1. Sr2NiCuP2 in #187: r²SCAN+rVV10 volume 20.0 A^3/atom